DFT results

formula; space group; method; volume [Å³ per atom]
PbSn(AsO4)2; C2/m; DFT (r2SCAN); 14.5
Mg3In; Fm-3m; DFT (PBE); 22.9